DFT results

PBEsol gives wurtzite GaN with B on 20.8% of the cation sites (stress-free, one quasi-random Ga38B10N48 cell, single domain) (remark: not checked against measurements) a piezoelectric constant e31 of -0.51 C/m², a piezoelectric constant e15 of -0.27 C/m² and a piezoelectric constant e31,f of a clamped film of -0.47 C/m².